We ran r2SCAN meta-GGA on H interstitial in low-density amorphous InGaZnO4 (4.75 g/cm³) (168-atom supercell, sample 2, EF at the CBM, referenced to ½H2) (remark: a learned potential made the glass; not checked against measurements) and found that its ΔEf of the most stable configuration among the sites, q = +1 is -1.12 eV and its formation energy of the charge -1 defect at its most stable site, with only hydrides counted in the -1 state is 0.40 eV.